{"formula": "Dion–Jacobson layered perovskite CsBiNb2O7", "case": "S_{O} (site 4 of 4), doped with 3.57% sulfur", "xc": "DFT-HSE06", "calculated largest energy gap near the Fermi level [eV]": 3.156, "calculated HOMO-LUMO gap [eV]": 3.156}
{"formula": "CuRh2O4", "sg": "Fd-3m, cubic", "case": "Va_{Cu}^×, relative to the pure elements, supercell of 28 atoms", "xc": "MACE-MPA-0 (machine-learned potential)", "ΔEf [eV]": 0.9}
{"formula": "(110)-oriented TiV2Ru surface", "sg": "F-43m, cubic", "case": "6.4 Å thin film", "xc": "DFT-r2SCAN", "γ_surf [J m-2]": 2.7}
{"formula": "YNiZn4", "sg": "P-6m2, hexagonal", "xc": "BEEF-vdW", "remark": "doubtful: it includes the strain energy of another functional's geometry", "formation enthalpy [eV per atom]": -0.3}
{"formula": "BaCaAg2Te2F2", "sg": "P4mm, tetragonal", "xc": "DFT-HSE06", "a [Å]": 4.350, "c-axis lattice parameter [Å]": 9.789, "ρ [g/cm3]": 6.152, "average nearest-neighbour interatomic distance [Å]": 2.695, "average distance d_avg from Te to the 4 nearest atoms [Å]": 2.892}
{"formula": "Y8Ge5Sn", "sg": "I-4", "case": "As substituting for Ge (site 1 of 2), 1 in 10", "xc": "DFT-PBEsol", "near-Fermi-level density of states (DOS, window half-width ≈ 0.4 eV) [states/eV per atom]": 0.534}
{"formula": "YbB2", "sg": "P6/mmm, hexagonal", "case": "Ga_{B}, site fraction 1/36", "xc": "DFT-HSE06", "remark": "doubtful", "near-Fermi-level density of states (DOS, window half-width ≈ 0.4 eV) [states/eV per atom]": 0.461}
{"formula": "Zr5Ga4", "sg": "P63/mcm, hexagonal", "case": "Ta_{Zr} (14-fold site), site fraction 1/20", "xc": "r2SCAN-L", "remark": "doubtful: it includes the strain energy of another functional's geometry", "energy of substitution [eV]": 0.5}